| formula | space group | system | functional | remark | result | expt. |
|---|---|---|---|---|---|---|
| Th at the coincidence interface of Ir(111) with O-terminated α-quartz SiO2(0001) | - | one solute atom per 0.83 nm², matched at 13:4 surface cells, rotated by 13.9°, SiO2 strained by -0.4% and -0.4% | DFT-r2SCAN | not checked against measurements; an idealized interface, with no sites tried inside the SiO2; the partner has distorted; the fracture surfaces are metastable; the bare oxygen-rich face may have a lower form | ΔE_seg^s, bulk Ir substitutional site → Ir fracture surface (negative if segregation is favored) -4.58 eV | - |
| Si2 on Ni/Si-terminated NiSi(111) | - | - | RPBE//rev-vdW-DF2 | the same calculation in rev-vdW-DF2 missed its lab check; an adsorbate's atoms are at most weakly bonded to each other | formation energy referenced to gas-phase SiH4 and H2 -0.44 eV | - |
| bare silicon (001) surface with a 2×1 reconstruction | - | band of the wag of SiH2 bonded to C and Ge (mixed with the rock of CH3 bonded to Si; one mode per cell) at the reacting site after the step SiH3CH3(g) → SiH2CH3* + H* (at neighbouring atoms of two dimers in one row (bare Ge and bare Ge)), lateral cell size 2.4 nm² | rev-vdW-DF2 | the product may have lower forms | harmonic wavenumber 645 1/cm | - |
| the gas-phase dissociative electron attachment e⁻ + NiCl2(NHMe2) → NiCl2⁻ + HNMe2 | - | - | ωB97M-V//ωB97X-D3(BJ) | not checked against measurements | 0 K thermochemical limit for the reaction -1.54 eV | - |
| oxygen vacancy with incorporated nitrogen near the interface between amorphous Al2O3 and the amorphous InGa3Zn2O8 beneath it | - | at a depth of 0.8 Å in amorphous InGa3Zn2O8 from interface 2 | DFT-HSE06 | one site in one model; this method missed its lab check | isotropic 14N hyperfine parameter at the most spin-polarized atom in charge state +4 7.8 MHz | - |
| monoclinic zirconium(IV) oxide | No. 14 | Ge-for-Zr substitution, charge -1, spin 1/2, about C1 symmetry, nucleus: O with 1 Ge at 1.84 Å and 2 Zr at 2.10 to 2.17 Å, 1.84 Å from the atom with the most spin | PBEsol on HSE06 geometries | this charge is never the stable one | Fermi contact hyperfine coupling a_iso of ¹⁷O -56.6 MHz; anisotropic ¹⁷O hyperfine coupling constant b (A∥ = a + 2b) -12.0 MHz; ¹⁷O quadrupole coupling constant -4.43 MHz; ∫(ρ↑ − ρ↓) dV over the atom's Voronoi cell 0.077 electrons | - |
| Cl2 adsorbed on amorphous HfO2 with 6.7 OH per nm² | - | coverage 0.84 per nm², intact | HSE06-D3//r2SCAN+rVV10 | not checked against measurements; one small patch, and a learned potential made the glass | adsorption energy, negative when adsorption is favourable -0.59 eV | - |
| Ir(111)-(2×2) with 0.25 ML of O in fcc sites | - | O atom (bonded to H and C; donating an H bond to O) of intact adsorbed HCOOH, surface coverage 0.98 nm⁻² | r2SCAN ΔSCF on r2SCAN+rVV10 geometries | - | binding energy of the O 1s photoemission line (zero at the Fermi level, calibrated using one measured line) 533.20 eV | - |
| Hf0.5Zr0.5O2:Ca (6.25 cat%) in the monoclinic P21/c phase with compensating V_O on 3.12% of sites | - | film constrained in plane to the (001) net of the polar phase, biaxially strained by 0%, own lowest-energy orientation, alloy modeled by one Hf15Zr15Ca2O62 SQS | r2SCAN+rVV10 | - | monoclinic angle 98.6 degrees; cell volume per cation 34.68 Å^3; mean biaxial stress (tension positive) -1.2 GPa | - |
| gas-phase reaction HfCp2Cl2 + Si(OH)3(Si(OH)3) → Hf(Si(OH)3)Cp2Cl + SiCl(OH)3 | - | second reactant: a molecular model of an oxygen vacancy, which is an Si-Si bond; surface modeled: silica | transition-state theory with Eckart tunneling on r2SCAN-D4//ωB97X-D3(BJ) | not checked against measurements; another of the model's groups binds in the highest saddle, which may lie too low | log10 of the bimolecular rate constant in cm³/(molecule·s) at 100 °C (high-pressure limit) -33.8; log10 of the bimolecular rate constant in cm³/(molecule·s) at 200 °C (high-pressure limit) -30.5; log10 of the bimolecular rate constant in cm³/(molecule·s) at 300 °C (high-pressure limit) -28.3; log10 of the bimolecular rate constant in cm³/(molecule·s) at 400 °C (high-pressure limit) -26.7 | - |
| ThCr2Si2-type SrPd2Sb2 | No. 139 | - | DFT-r2SCAN | - | lattice constant a 4.649 Å; unit-cell edge length c 11.006 Å | a = 4.588, c = 10.737 Å (high-temperature form, ThCr2Si2 type) |
| silicon (space group Fd-3m) substitutionally doped with tellurium to 9.2×10²⁰ atoms/cm³ (1.85 atomic percent) | - | neutral dopants on a regular lattice, r2SCAN cell of the dopant-free crystal, SOC off | TASK on r2SCAN geometries | not checked against measurements | ε_F − ε_c for rigid undoped-host bands at matched electron concentration 0.398 eV; rigid-band DOS at E_F of the host at the same n-type carrier concentration 8.2e+21 per eV per cm³ | - |